According to DFT (r2SCAN), BaGa4Sb2O12 in I4/m has a modulus of the gallium nuclear quadrupole coupling e²Qq/h of 10.4 MHz, a highest-frequency Ga NQR line of 5.29 MHz, an antimony electric field gradient (V<sub>zz</sub>) of 4.87 ×10²¹ V/m², a quadrupole asymmetry parameter for antimony of 0.12, a modulus of the antimony nuclear quadrupole coupling e²Qq/h of 64.0 MHz and a highest-frequency Sb NQR line of 19.1 MHz.
At the DFT (r2SCAN) level, Ac2 Fe2 Ge2 N1 in C2/m, no. 12 shows a modulus of the germanium nuclear quadrupole coupling e²Qq/h of 23.5 MHz, a highest-frequency Ge NQR line of 3.90 MHz, a nitrogen electric field gradient (V<sub>zz</sub>) of -0.97 ×10²¹ V/m², a quadrupole asymmetry parameter for nitrogen of 0.54, a modulus of the nitrogen nuclear quadrupole coupling e²Qq/h of 0.482 MHz and a highest-frequency N NQR line of 0.426 MHz.
According to DFT (r2SCAN), Au5Ga2Sb2 in P-1 has a modulus of the antimony nuclear quadrupole coupling e²Qq/h of 112 MHz and a highest-frequency Sb NQR line of 31.8 MHz.
According to r2SCAN+rVV10, Na2HfCl6 in R-3 has a modulus of the hafnium nuclear quadrupole coupling e²Qq/h of 156 MHz, a highest-frequency Hf NQR line of 33.5 MHz, a chlorine electric field gradient (V<sub>zz</sub>) of 5.55 ×10²¹ V/m², a quadrupole asymmetry parameter for chlorine of 0.06, a modulus of the chlorine nuclear quadrupole coupling e²Qq/h of 11.0 MHz and a highest-frequency Cl NQR line of 5.49 MHz.